rhombohedral InHf2N [R3m] was studied in TASK, where its density of states within about 0.2 eV of the Fermi level equals 0.325 states/eV per atom and its mean Fermi velocity equals 5.573 10⁵ m/s.
The (101) face of tetragonal CaBaSb [P4/nmm] (slab thickness = 12.9 Å) was studied in r2SCAN+SOC, where its density of states within about 0.2 eV of the Fermi level equals 0.877 states/eV per atom.